First-principles data

derived from HSE06, and from the study of doping limits (r2SCAN+rVV10, against HSE06's band edges) run on Cd2Sn2Sb3P (No. 5) finished: separation of the n-type and p-type Fermi-level pinning energies = 0.83 eV
derived from HSE06, and from the study of doping limits (r2SCAN, against HSE06's band edges) run on MnP4 (No. 9) finished: separation of the n-type and p-type Fermi-level pinning energies = 2.52 eV
derived from HSE06, and from the study of doping limits (r2SCAN, against HSE06's band edges) run on Ba2SrTeO6 (No. 148) finished: separation of the n-type and p-type Fermi-level pinning energies = 2.83 eV
derived from HSE06, and from the study of doping limits (r2SCAN+rVV10, against HSE06's band edges) run on montroydite (HgO) (No. 62) finished: separation of the n-type and p-type Fermi-level pinning energies = 2.46 eV
derived from HSE06, and from the study of doping limits (r2SCAN+rVV10, against HSE06's band edges) run on Ag2InGaTe4 (I-4) finished: separation of the n-type and p-type Fermi-level pinning energies = 0.88 eV
derived from HSE06, and from the study of doping limits (r2SCAN+rVV10, against HSE06's band edges) run on BaSb2S4 (P21/c) finished: separation of the n-type and p-type Fermi-level pinning energies = 1.39 eV
derived from HSE06, and from the study of doping limits (r2SCAN, against HSE06's band edges) run on double perovskite Sr2NdTaO6 finished: separation of the n-type and p-type Fermi-level pinning energies = 2.66 eV
derived from HSE06, and from the study of doping limits (r2SCAN+rVV10, against HSE06's band edges) run on In3GaP4 (P-43m) finished: separation of the n-type and p-type Fermi-level pinning energies = 2.58 eV
derived from HSE06, and from the study of doping limits (r2SCAN+rVV10, against HSE06's band edges) run on ordered MgSe0.75S0.25 (No. 160) finished: separation of the n-type and p-type Fermi-level pinning energies = 3.99 eV
derived from HSE06, and from the study of doping limits (r2SCAN+rVV10, against HSE06's band edges) run on Ba2YInTe5 (No. 36) finished: separation of the n-type and p-type Fermi-level pinning energies = 1.80 eV
derived from HSE06, and from the study of doping limits (r2SCAN, against HSE06's band edges) run on beta-SiB3 finished: separation of the n-type and p-type Fermi-level pinning energies = 2.64 eV
derived from HSE06, and from the study of doping limits (r2SCAN, against HSE06's band edges) run on Zn2InSbO6 (No. 146) finished: separation of the n-type and p-type Fermi-level pinning energies = 1.39 eV